Computed values

* bond scission of adsorbed CH₃CH(CH₃)O that gives CH₃C(CH₃)O* and H* on ruthenium (0001): rev-vdW-DF2 C-H separation at the saddle point for the dissociating bond 1.60 Å, magnitude of the imaginary frequency at the transition state in the rigid-slab approximation 792 cm-1, q_Bader(ads) at the TS -0.49 e, ZPE(TS) − ZPE(reactant state) -0.20 eV
* 180° DW on (010) in o-Hf₀.₅Zr₀.₅O₂ (Pca21), with the tetragonal pattern kept and the polar layers in register, cations ordered in planes that alternate along b: LDA on r²SCAN+rVV10 geometries (remark: not checked against measurements) wall energy 394.4 mJ/m², barrier for the whole wall to move one step, with oxygen staying in its cation tetrahedron 39.6 mJ/m²
* an adlayer of NO on Si-terminated IrSi(011) (axes b < a < c), 1.57 nm² cell: RPBE//rev-vdW-DF2 (remark: not checked against measurements; the program warned about an electronic state) average chemisorption or physisorption energy per adsorbate at 10.2 per nm², negative if bound -0.70 eV
* wurtzite gallium mononitride, Mn(Ga) center: DD-RSH-CAM (remark: less sure for a partly filled d or f shell; this method missed its lab check) (0/+1) donor level above the valence band 0.76 eV, (0/+1) donor level below the conduction band 2.87 eV, (-1/0) acceptor level above the valence band 1.59 eV, (-1/0) acceptor level below the conduction band 2.05 eV; vs lab value: GaN (P63mc): defect level above the valence band 1.8 eV (for Mn, acceptor ionization energy), defect level below the conduction band 1.9 eV (film, for Mn, acceptor, optical absorption threshold)
* orthorhombic Hf₀.₅Zr₀.₅O₂ capacitor with TiN(111) electrodes and an excess of 5.6 oxygen atoms per nm², Ti atom (bonded to 5 N at 2.05 to 2.16 Å and 1 O at 2.24 Å; bonded to the added O; 2.3 Å into the electrode from the electrode's outer plane that the polarization points towards) at O on N's site (1.1 Å into the electrode from the electrode's outer plane that the polarization points towards) in a stack: PBEsol ΔSCF on r²SCAN geometries (remark: atoms' shifts narrowly missed their lab check; one small model of the interface; the oxide has a head-to-head domain wall) Ti 2p CLS vs. the same atom with the defect absent 0.08 eV, Ti 2p ΔBE, initial-state part (with defect minus without, same atom) 0.14 eV, screening part of the defect-induced Ti 2p core-level shift (same atom, with vs. without the defect) -0.06 eV
* Sn segregated at the Σ5 (310)[001] symmetric tilt grain boundary in bcc Mo, site of lowest segregation energy, one solute atom per 0.78 nm²: r²SCAN minimum Sn-Mo distance from the solute 2.71 Å, q_Bader of the Sn solute -0.22 e, V_Voronoi of the Sn solute 18.5 Å³
* clean Cu(111), reaction [C4H9S]* + HfI4 → I* + [C4H9S]HfI3 at a full inhibitor layer of butanethiol (bound by BuSH → C4H9S* + ½ H2; 6.1 per nm²), less one molecule per cell,, surface cell area 1.48 nm², p = 10 Pa: transition-state theory on rev-vdW-DF2//r²SCAN+rVV10 (remark: not checked against measurements; from a constrained structure, not a true saddle; with estimated vibrations) Arrhenius activation energy referenced to the adsorbed state at 250 °C 1.69 eV, log k (base 10, k in s⁻¹) for the surface reaction from the adsorbed state at 250 °C -2.5, log10 of the reaction probability per surface collision at 250 °C -16.0
* aqueous cleavage of the In-N bond of [In(OH)3-NH2]⁻ (a cluster model of InN in an alkali) by H2O2 (keeping its O-O bond), extra explicit waters: 3, etchant: 1 M, path: new group binds to the metal first: PBE0-D3(BJ)/SMD//B3LYP-D4 (remark: this method missed its lab check; includes the metal's uptake of water; the metal may hold too few waters) ΔG of the reactant complex vs. separated reactants (25 °C) -64.0 kJ mol⁻¹, Gibbs activation energy ΔG‡ of TS1 measured from the separate reactants (2 H transfers with formation of the In-O bond, 25 °C) -44.4 kJ mol⁻¹, Gibbs free energy of the intermediate (bond intact, new non-water ligand on the metal) relative to the separated reactants at 25 °C -63.4 kJ mol⁻¹, Gibbs energy at 25 °C of the second transition state, where the indium–nitrogen bond breaks, referenced to infinitely separated reactants -30.1 kJ mol⁻¹, ΔG(separated reactants → product complex) at 25 °C -44.1 kJ mol⁻¹